Computed values

the reaction Si₂H₆* + Br* → SiH₃SiH₂* + HBr* on Sc/Si-terminated ScSi(010) (axes c < a < b) was studied in RPBE//rev-vdW-DF2 (remark: no saddle, and the path may rise further), where its energy barrier of the proposed pathway from the isolated adsorbed reactants equals 2.93 eV. An O atom (bonded to 2 Ga and 1 Zn; to 2 Ga without the defect; 3.81 Å from the defect) at an O vacancy holding two H (charge 0; as two H on metals; the missing O was bonded to 2 Ga and 1 Zn; nearest metals Ga at 1.7 Å, Zn at 1.8 Å, Ga at 2.1 Å, Ga at 3.0 Å and Ga at 3.3 Å) in amorphous Ga-Zn oxide (Ga:Zn = 2:1) was studied in r²SCAN (remark: not checked against measurements; a learned potential made the glass; with the core hole its sign may differ), where its initial-state contribution to the O 1s binding energy shift from the average over O atoms in the defect-free film equals -0.77 eV and its O 1s binding energy shift in the initial-state approximation, relative to the same atom without the defect equals 0.07 eV. Within HSE, Lu on Hf's site next to Lu on Hf's site in monoclinic HfO2 [P21/c] (net spin 1 μB at charge +1 and 0 μB at charge 0) (remark: such values missed their lab check) is found to have an effective mode energy in charge state +1, one-dimensional +1/0 configuration coordinate of 24 meV, a structural relaxation energy of the q = 0 state from the atomic positions of the q = +1 state of 1.29 eV, a Huang–Rhys S of the final charge state 0 after a vertical transition at the geometry of charge state +1 of 41, an effective mode energy in charge state 0, one-dimensional +1/0 configuration coordinate of 27 meV and an emission FWHM at 0 K for electron capture in charge state +1 of 0.53 eV. Within r²SCAN molecular dynamics, one impact of a neutral 25 eV Ar atom on β-Si3N4(0001) with 6.0 NH2 and 6.0 NH per nm², after adding 2.7 HCl per nm² (incident along the normal, on a line that passes 1.67 Å from Cl 1.9 Å above the top and 1.51 Å from H 0.5 Å above the top, slab at 0 K, depths below the host's highest atom, negative above it) (remark: one trajectory, not a mean) is found to have an instantaneous separation r between the projectile and its nearest neighbour at 1.2 fs of 3.69 Å, an instantaneous separation r between the projectile and its nearest neighbour at 7.1 fs of 3.14 Å, an instantaneous separation r between the projectile and its nearest neighbour at 13 fs of 2.62 Å, an instantaneous separation r between the projectile and its nearest neighbour at 19 fs of 2.21 Å, an instantaneous separation r between the projectile and its nearest neighbour at 25.2 fs of 2.07 Å and an instantaneous separation r between the projectile and its nearest neighbour at 31.8 fs of 2.31 Å. A complex of Zn substituting for In and Ge substituting for In (Zn_In–Ge_In) in bixbyite indium oxide (net charge 0, on 6-fold In (In–O distance 2.18 Å) and 6-fold In (In–O distances 2.13 to 2.23 Å) sites) was studied in r²SCAN (remark: such values missed their lab check), where its defect-induced change in the 1s binding energy of one oxygen atom 1.3 Å from the center of the defect (initial-state model, relative to the perfect crystal) equals -0.09 eV, its defect-induced change in the 1s binding energy of one oxygen atom 1.4 Å from the center of the defect (initial-state model, relative to the perfect crystal) equals -0.22 eV, its defect-induced change in the 1s binding energy of one oxygen atom 2.5 Å from the center of the defect (initial-state model, relative to the perfect crystal) equals 0.19 eV, its initial-state O 1s core-level binding energy shift relative to the pristine crystal, averaged over 2 atoms at 2.7 Å from the defect center (lower value of 2 inequivalent site types at that distance) equals -0.15 eV, its initial-state chemical shift of the oxygen 1s binding energy, referenced to the perfect lattice, for the atom with the higher value of 2 distinct kinds lying 2.7 Å from the centre of the defect equals 0.19 eV and its defect-induced change in the 1s binding energy of one oxygen atom 3.0 Å from the center of the defect (initial-state model, relative to the perfect crystal) equals -0.17 eV. the gas-phase dissociative electron attachment e⁻ + CoFCl(tmeda) → CoCl(tmeda) + F⁻ (tmeda: tetramethylethylenediamine) was studied in r²SCAN-D4//ωB97X-D3(BJ) (remark: not checked against measurements), where its thermochemical onset at 0 K equals 1.78 eV. Within GGA-PBEsol, cubic nickel [Fm3̄m] (pure shear stress on the (111) plane in the [11̄0] direction) is found to have a change in volume when sheared to 15.8% strain of 0.7 % and a change in volume when sheared to 17.5% strain of 0.8 %. Within GGA-PBEsol, intergranular diffusion of Ti along the Σ9 (114)[11̄0] symmetric tilt boundary in bcc Mo (remark: the same calculation in r2SCAN missed its lab check) is found to have an E_segr vs the solute in its ground-state site in bulk Mo (<0 = bound) of -0.20 eV. near-interface oxygen vacancy in a-SiO₂/a-InGaZnO₄ (distance from interface 1 into the amorphous InGaZnO₄: 6.4 Å) was studied in r²SCAN (remark: one site in one model; one charge is only metastable; the glass itself may hold the carrier; the defect moves or rebonds away from this site; a lower structure may be missing; the same calculation in HSE06 missed its lab check), where its (+2/0) charge transition level above the VBM of amorphous InGaZnO₄ equals 2.22 eV. Within r²SCAN, an I interstitial (Iᵢ) in orthorhombic titanium monosilicide [Pnma] (a further low-energy defect structure, host Si dislodged to an off-lattice position by I taking its site, 7 Ti and 4 Si around the I atom, which lies 0.10 Å from the closest ideal Si site) is found to have a q_Bader(I) of -0.92 e and a Bader atomic volume of iodine of 24.0 Å³. Within optB86b-vdW on r²SCAN geometries, a Ge interstitial (Geᵢ) in trigonal tantalum hemicarbide [P3̄m1] (remark: not checked against measurements; it pushes an atom of C off its site) is found to have an E_sol(Ge) vs. bulk Ge of 4.49 eV. Within r²SCAN+rVV10, a Cl atom (bonded to Ga, and to Ti of the surface) of intact adsorbed GaCl3 on bare TiN(100) surface (coverage 0.86 × 10¹⁴ cm⁻²) (remark: partly dissociated, with a bond stretched by over 18%; at best metastable, as a reacted form is lower) is found to have a Cl–Ga bond length of 2.54 Å, a Cl–Ti bond length to the surface of 2.45 Å and a height h above the top non-H atom of the adsorbate-free slab of 2.5 Å.